Computed values

Crystal	Space group	Theory	Result
YTi4N5	#11	DFT-r2SCAN	density 5.57 g/cc; energy relative to the most stable decomposition products 89 meV/atom; E_coh per atom 6.54 eV per atom; DOS at EF 0.38 per eV per atom
TaFeAl2	#160	DFT-r2SCAN	average volume per atom 14.6 Å³/atom
calcium monoselenide	#194	diffusion Monte Carlo on cohesion (with LDA's fixed nodes, against r2SCAN)	DMC correction to the cohesive energy -0.04 eV per atom
Sr2MoOS3	#29	DFT-r2SCAN	calculated smallest direct band-gap energy Eg,dir 0.13 eV